formula & space group & functional & result & expt. \\
\hline
AgScBaTeSe2 & #36 & r2SCAN & density 5.801 g/cm³; mean distance to the nearest neighbour 2.749 Å; lattice constant a 4.252 Å; lattice constant b 14.37 Å; lattice constant c 10.79 Å; mean distance from Se to its 3 nearest neighbours 2.684 Å & - \\
SrMgGa2 & R3m & r2SCAN & density 3.997 g/cm³; mean distance to the nearest neighbour 2.800 Å; lattice constant a 4.378 Å; lattice constant c 18.87 Å; mean distance from the Ga site to its 6 nearest neighbours 2.764 Å & - \\
Sn5SSe3Te & #160 & r2SCAN & density 5.821 g/cm³; mean distance to the nearest neighbour 2.893 Å; lattice constant a 4.261 Å; lattice constant c 53.90 Å; mean distance from the Sn site to its first shell of neighbours 3.025 Å & - \\
Zr3MoSi2 & Cmmm & r2SCAN & density 6.549 g/cm³; mean distance to the nearest neighbour 2.811 Å; lattice constant a 4.410 Å; lattice constant b 13.23 Å; lattice constant c 3.701 Å; mean distance from the Zr site to its 12 nearest neighbours 2.962 Å & - \\
CuH4WNS4 & I-4 & r2SCAN+D3(BJ) & density 3.816 g/cm³; mean distance to the nearest neighbour 1.680 Å; lattice constant a 7.960 Å; lattice constant c 5.406 Å; mean distance from the Cu site to its 4 nearest neighbours 2.296 Å & - \\
Rb2NaTeF & #123 & PBEsol & density 3.855 g/cm³; mean distance to the nearest neighbour 2.821 Å; lattice constant a 5.412 Å; lattice constant c 5.008 Å; mean distance from the Na site to its 2 nearest neighbours 2.504 Å & - \\
Heusler AlPd2Zr & #225 & r2SCAN & density 8.299 g/cm³; mean distance to the nearest neighbour 2.781 Å; lattice constant a 6.423 Å; mean distance from the Al site to its 8 nearest neighbours 2.781 Å & a = 6.39 Å (L2_1, polycrystal, powder XRD Rietveld) \\
InPS & #11 & PBEsol & density 4.930 g/cm³; mean distance to the nearest neighbour 2.505 Å; lattice constant a 3.916 Å; lattice constant b 3.662 Å; lattice constant c 8.370 Å; β of the conventional cell 93.72 ° & - \\
Gd4P3Sb & #65 & PBEsol & density 7.237 g/cm³; mean distance to the nearest neighbour 2.849 Å; lattice constant a 8.205 Å; lattice constant b 11.57 Å; lattice constant c 4.077 Å; mean distance from the Gd site to its 6 nearest neighbours 2.894 Å & - \\
ReCrB2 & Amm2 & r2SCAN & density 11.84 g/cm³; mean distance to the nearest neighbour 2.011 Å; lattice constant a 2.975 Å; lattice constant b 2.994 Å; lattice constant c 8.187 Å; mean distance from the Re site to its 7 nearest neighbours 2.270 Å & - \\
V2CSb & #194 & r2SCAN & density 7.221 g/cm³; mean distance to the nearest neighbour 2.255 Å; lattice constant a 3.177 Å; lattice constant c 12.40 Å; mean distance from the Sb site to its 12 nearest neighbours 3.002 Å & - \\
Au4Mo & #166 & r2SCAN & density 17.20 g/cm³; mean distance to the nearest neighbour 2.847 Å; lattice constant a 2.865 Å; lattice constant c 36.01 Å; mean distance from the Au site to its 12 nearest neighbours 2.901 Å & - \\